DFT results

Within ωB97M-V/SMD//B3LYP-D4, SiF<sub>3</sub>-SiH<sub>2</sub>CH<sub>3</sub>(aq) (dash indicates the target bond, before onset of attack) is found to have a Si-Si Wiberg bond order (bond to the leaving group) of 0.92, an intrinsic atomic orbital (IAO) charge on the Si center of 1.68 e, an IAO atomic charge on the departing Si atom of 0.59 e, an E(HOMO) of -10.921 eV and a lowest virtual orbital energy ε<sub>L</sub> (possibly a diffuse state) of 0.886 eV. Within ωB97M-V/SMD//B3LYP-D4, aqueous SiF3-Si(SiH3)2GeH3 (before any attack on the bond shown by the dash) is found to have a Si-Si Wiberg bond order (bond to the leaving group) of 0.93, an intrinsic atomic orbital (IAO) charge on the Si center of 1.72 e, an IAO atomic charge on the departing Si atom of -0.25 e, an E(HOMO) of -9.889 eV and a lowest virtual orbital energy ε<sub>L</sub> (possibly a diffuse state) of 0.797 eV. Within ωB97M-V/SMD//B3LYP-D4, the intermediate in the aqueous cleavage of the Si-Si bond of SiH2(SiH3)-SiH3 (a cluster model of silicon) by HF2⁻ (4 further explicit waters, etchant at 1 mol/L, associative path; at this point: adduct) is found to have a Si-Si Wiberg bond order (bond to the leaving group) of 0.83, an intrinsic atomic orbital (IAO) charge on the Si center of 0.49 e, an IAO atomic charge on the departing Si atom of 0.19 e and a Wiberg bond index of the newly formed Si–F bond of 0.26. Within ωB97M-V/SMD//B3LYP-D4, the intermediate in the aqueous oxidation of the Si-Si bond of SiH3-SiH3 (a cluster model of silicon) by H2O2 with HCl (3 further explicit waters, etchant at 1 mol/L, its parts already together, multistep oxidation; at this point: adduct) is found to have a Si-Si Wiberg bond order (bond to the leaving group) of 0.98, an intrinsic atomic orbital (IAO) charge on the Si center of 0.48 e, an IAO atomic charge on the departing Si atom of 0.35 e and a Wiberg bond index of the newly formed Si–O bond of 0.22. Within ωB97M-V/SMD//B3LYP-D4, the first transition state in the aqueous oxidation of the Si-Si bond of SiF3-SiH2CH3 (a cluster model of carbon-doped silicon) by H2O2 (3 further explicit waters, etchant at 1 mol/L, multistep oxidation; at this point: Si-O forms and H transfer) is found to have a Si-Si Wiberg bond order (bond to the leaving group) of 0.88, an intrinsic atomic orbital (IAO) charge on the Si center of 1.62 e, an IAO atomic charge on the departing Si atom of 0.54 e and a WBI of the forming Si–O bond of 0.42. Within ωB97M-V/SMD//B3LYP-D4, the second transition state of HF<sub>2</sub>⁻-induced Si-Si bond cleavage in the Si cluster model Si(OH)<sub>3</sub>-SiH<sub>2</sub>SiH<sub>3</sub> in aqueous solution (3 further explicit waters, etchant at 1 mol/L, associative path; at this point: Si-Si breaks and H transfer) is found to have a Si-Si Wiberg bond order (bond to the leaving group) of 0.17, an intrinsic atomic orbital (IAO) charge on the Si center of 1.94 e and an IAO atomic charge on the departing Si atom of -0.37 e. Within ωB97M-V/SMD//B3LYP-D4, the first transition state in the aqueous oxidation of the Si-Si bond of SiH2F-SiH3 (a cluster model of silicon) by peracetic acid with HF (3 further explicit waters, etchant at 1 mol/L, its parts already together, multistep oxidation; at this point: Si-O forms and H transfer) is found to have a Si-Si Wiberg bond order (bond to the leaving group) of 0.95, an intrinsic atomic orbital (IAO) charge on the Si center of 0.90 e, an IAO atomic charge on the departing Si atom of 0.33 e and a WBI of the forming Si–O bond of 0.27. Within ωB97M-V/SMD//B3LYP-D4, the second transition state in the aqueous oxidation of the Si-Si bond of SiH(SiH3)F-SiH3 (a cluster model of silicon) by H2O2 with HF (3 further explicit waters, etchant at 1 mol/L, its parts already together, multistep oxidation; at this point: 2 Si-O bonds form, Si-Si breaks and O-O breaks) is found to have a Si-Si Wiberg bond order (bond to the leaving group) of 0.77, an intrinsic atomic orbital (IAO) charge on the Si center of 0.86 e, an IAO atomic charge on the departing Si atom of 0.37 e and a WBI of the forming Si–O bond of 0.05. Within ωB97M-V/SMD//B3LYP-D4, the second intermediate in the aqueous oxidation of the Si-Si bond of SiH(OH)2-SiH3 (a cluster model of silicon) by peracetic acid with HF (3 further explicit waters, etchant at 1 mol/L, its parts already together, multistep oxidation; at this point: adduct) is found to have a Si-Si Wiberg bond order (bond to the leaving group) of 0.90, an intrinsic atomic orbital (IAO) charge on the Si center of 1.21 e and an IAO atomic charge on the departing Si atom of 0.32 e. the first saddle point on the aqueous pathway for Si-Si bond cleavage in SiH(OH)<sub>2</sub>-SiH<sub>3</sub> (Si cluster model) by NH<sub>2</sub>O⁻ (3 further explicit waters, etchant at 1 mol/L, associative path; at this point: Si-O forms) was studied in ωB97M-V/SMD//B3LYP-D4, where its Si-Si Wiberg bond order (bond to the leaving group) equals 0.92, its intrinsic atomic orbital (IAO) charge on the Si center equals 1.22 e, its IAO atomic charge on the departing Si atom equals 0.30 e and its WBI of the forming Si–O bond equals 0.16. the second transition state in the aqueous cleavage of the Si-Si bond of Si(OH)F-Si on an edge of a ten-atom cage cut from silicon and capped with H, as on a (100) face (a cluster model of silicon) by HF with H3O⁺ (3 further explicit waters, etchant at 1 mol/L, its parts already together, associative path; at this point: Si-Si breaks and H transfer) was studied in ωB97M-V/SMD//B3LYP-D4, where its Si-Si Wiberg bond order (bond to the leaving group) equals 0.10, its intrinsic atomic orbital (IAO) charge on the Si center equals 1.62 e and its IAO atomic charge on the departing Si atom equals -0.42 e. the second intermediate in the aqueous oxidation of the Si-Si bond of SiF3-SiH3 (a cluster model of silicon) by H2O2 with F⁻ (3 further explicit waters, etchant at 1 mol/L, its parts already together, multistep oxidation; at this point: adduct) was studied in ωB97M-V/SMD//B3LYP-D4, where its Si-Si Wiberg bond order (bond to the leaving group) equals 0.79, its intrinsic atomic orbital (IAO) charge on the Si center equals 1.66 e, its IAO atomic charge on the departing Si atom equals 0.19 e and its Wiberg bond index of the newly formed Si–O bond equals 0.50.